Calculated properties

Crystal	Case	Theory	Remark	Result
ZnO:In (P63mc, [In] = 2.6×10²¹ cm⁻³, 6.25% of Zn sites)	periodically doped with neutral impurities, r2SCAN cell parameters from before doping, excluding SOC	r²SCAN	the same calculation in HSE06 missed its lab check; the Fermi level is uncertain	εF − εv 2.642 eV; absorption-edge blueshift 1.639 eV
3C-SiC:Sb (F-43m, [Sb] = 3.0×10²¹ cm⁻³, 6.25% of Si sites)	periodically doped with neutral impurities, r2SCAN cell parameters from before doping, excluding SOC	HSE06 on r2SCAN geometries	this method missed its lab check	εF − εv 3.098 eV; m*e,opt 0.397 m₀; ωp (unscreened) 3.24 eV
In2O3 (Ia-3) at a substitutional F doping level of 1.9×10²¹/cm³ (4.17% of O positions)	periodically doped with neutral impurities, r2SCAN cell parameters from before doping, excluding SOC	HSE06 on r2SCAN geometries	this method missed its lab check	εF − εv 4.103 eV; absorption-edge blueshift 1.542 eV; m*e,opt 0.430 m₀; ωp (unscreened) 2.47 eV
Ge-substituted GaAs (F-43m, 1.56% Ge occupancy on the Ga site, 3.4×10²⁰ cm⁻³)	periodically doped with neutral impurities, r2SCAN cell parameters from before doping, excluding SOC	r²SCAN	the same calculation in HSE06 missed its lab check; the Fermi level is uncertain; the sampled k-points may miss some valleys	εF − εv 1.521 eV; absorption-edge blueshift 0.638 eV
Cl-doped SnO2 (P42/mnm, 1.04% of O sites substituted, 5.7×10²⁰ cm⁻³)	neutral dopant superlattice, r2SCAN cell parameters of the undoped host, mm2 (C2v) symmetry at the dopant, SOC excluded	TASK on r2SCAN geometries	the same calculation in HSE06 missed its lab check; another form is close in energy, and other methods may prefer it	εF − εv 3.455 eV; absorption-edge blueshift 0.931 eV; m*e,opt 0.361 m₀; ωp (unscreened) 1.48 eV
InP (F-43m) with Si on 3.12% of the In sites (6.1×10²⁰ cm⁻³)	periodic array of neutral dopants, at the undoped r2SCAN+rVV10 lattice, no spin-orbit coupling	HSE06 on r2SCAN geometries	this method missed its lab check; the Fermi level is uncertain; the sampled k-points may miss some valleys	εF − εv 2.302 eV; absorption-edge blueshift 1.013 eV
InGaZnO4 (R3m) containing 1.4×10²¹ cm⁻³ of Hf_In defects (11.1% of In sites)	crystalline, separate Ga and Zn layers, periodic dopants (q = 0, site sym. m), undoped r2SCAN cell, w/o SOC	r²SCAN	the same calculation in HSE06 missed its lab check; another form is close in energy, and other methods may prefer it	εF − εv 3.072 eV; absorption-edge blueshift 1.336 eV; m*e,opt 0.481 m₀; ωp (unscreened) 1.98 eV
P-substituted SiGe (F-43m, 3.7% P occupancy on the Ge site, 8.7×10²⁰ cm⁻³)	ordered alloy supercell, periodic charge-neutral doping, pristine r2SCAN lattice constants, SOC not included	HSE06 on r2SCAN geometries	this method missed its lab check; the Fermi level is uncertain	εF − εv 1.325 eV
germanium (space group Fd-3m) substitutionally doped with phosphorus to 8.1×10²⁰ atoms/cm³ (1.85 atomic percent)	periodically doped with neutral impurities, r2SCAN cell parameters from before doping, excluding SOC, CB edge read at the L point	r²SCAN	the same calculation in HSE06 missed its lab check; the Fermi level is uncertain; the sampled k-points may miss some valleys	εF − εv 0.841 eV; absorption-edge blueshift 0.481 eV
SnO2 (P42/mnm) with a substitutional antimony concentration of 1.1×10²¹ cm⁻³ (4.17% of the tin positions)	periodically doped with neutral impurities, r2SCAN cell parameters from before doping, excluding SOC	r²SCAN	the same calculation in HSE06 missed its lab check; the Fermi level is uncertain	εF − εv 2.945 eV; absorption-edge blueshift 1.351 eV
R3m InGaZnO4 with Ti substituted for 6.25% of the Ga atoms (7.7×10²⁰ cm⁻³)	Ga and Zn ordered into separate layers, periodic impurities in the neutral charge state, lattice vectors from r2SCAN before doping, SOC off	TASK on r2SCAN geometries	the same calculation in HSE06 missed its lab check; the band is ill-defined, so it's taken as rigid; dopant states pin the Fermi level, so the carrier count is an estimate	εF − εv 3.579 eV; absorption-edge blueshift 0.912 eV
Bi-substituted SiGe (F-43m, 1.56% Bi occupancy on the Si site, 3.7×10²⁰ cm⁻³)	ordered alloy supercell, periodic charge-neutral doping, pristine r2SCAN lattice constants, SOC not included	TASK on r2SCAN geometries	the same calculation in HSE06 missed its lab check	εF − εv 1.177 eV